Simulation summary

## Sr3CuFe2O6 (space group P4/mmm, tetragonal)
PET-OMat-S (machine-learned potential) results
compression modulus: 97 GPa

## CaGa2Al2 (space group C2/m, monoclinic)
GGA-PBEsol results
remark: doubtful
DOS near EF (about ±0.2 eV): 0.242 states/eV per atom